DFT results

Q: What does r2SCAN+rVV10 give for BaNdGaO₄ [P2₁2₁2₁, orthorhombic]?
A: The ΔE_f is -3.03 eV atom⁻¹.

Task: estimate the r2SCAN result for Ag2Mg2F7 [Fd-3m].
Answer: ΔE_f -2.65 eV atom⁻¹

Q: What does HSE06+D3 give for SmMg2H7 [P41212]?
A: The ΔE_f is -0.44 eV atom⁻¹.

Q: What does r2SCAN give for Ni3PtGa4 [R3]?
A: The ΔE_f is -0.46 eV atom⁻¹.

Task: estimate the r2SCAN+rVV10 result for InPF₆ [R3̄, rhombohedral].
Answer: ΔE_f -2.66 eV atom⁻¹

Task: estimate the r2SCAN+rVV10 result for CdZn3Se4 [I-42m].
Answer: ΔE_f -0.80 eV atom⁻¹

Task: estimate the r2SCAN result for Ce₄C₂Cl₅ [Immm, orthorhombic].
Answer: ΔE_f -1.92 eV atom⁻¹

Task: estimate the r2SCAN+rVV10 result for Ca₄NdO(BO₃)₃ [Cm, monoclinic].
Answer: ΔE_f -3.25 eV atom⁻¹